rev-vdW-DF2 gives SiH<sub>3</sub>Cl on Si-terminated Mo<sub>3</sub>Si(110) with 17.7 Mo atoms per nm² preadsorbed (A = 1.35 nm²) (remark: an adsorbed state may be short-lived; it may split as it lands) a d<sub>min</sub>(Cl–Mo), adsorbate Cl to surface Mo of 2.54 Å, a longest Si–H bond in the adsorbed species of 1.49 Å and a Si–Cl bond length in the adsorbate of 2.15 Å.